Computed values

PBEsol run on Sr2Au2PAs (P-6m2), -1.2% uniaxial strain along [11-20] finished: calculated band gap = 0.00 eV
rSCAN run on orthorhombic chromium diarsenide (Cmc21) (remark: doubtful: it includes the strain energy of another functional's geometry) finished: formation energy = -0.01 eV/atom
r²SCAN run on monoclinic La4CuO7 (C2/m) finished: shortest distance from La to its first shell of neighbours = 2.284 Å, longest distance from La to its first shell of neighbours = 2.876 Å
LDA run on TiNbNiSi3 (Amm2) (remark: doubtful: it includes the strain energy of another functional's geometry) finished: formation energy = -0.52 eV/atom
TASK run on triclinic C7H6N4S (P-1), external pressure of 1 GPa finished: calculated band gap = 2.32 eV
PBEsol run on Li3ClI2 (Imm2) finished: formation energy = -1.52 eV/atom
r²SCAN run on orthorhombic IrCr2SbO8 (Cmmm), under uniaxial strain of +1.5% in the [001] direction (remark: doubtful) finished: calculated band gap = 0.00 eV
SCAN run on monoclinic CsBiF4 (C2) (remark: doubtful) finished: mean electron effective mass = 1.40 m_e
MACE-MPA-0 (machine-learned potential) run on tetragonal In4GeTe3 (I4/mmm) finished: bulk modulus = 39 GPa
r²SCAN run on cubic Cr2Ru (Fd-3m) finished: formation energy = 0.22 eV/atom
MS-PBEl run on hexagonal cobalt mononitride (P-6m2) finished: volume = 7.9 Å³/atom
r²SCAN run on triclinic Li7Nb12O24 (P-1) finished: formation energy = -2.60 eV/atom